Simulation summary

Within mTASK, K6Fe2O5 in Cm (+1.6% uniaxial strain along [001]) (remark: doubtful: the result may owe much to the strain of another method's geometry) is found to have a maximum local spin moment of 3.620 Bohr magnetons.
ordered PbSe0.4Te0.6 in Immm was studied in PET-OMat-S (machine-learned potential), where its atomic volume equals 33 A^3/atom.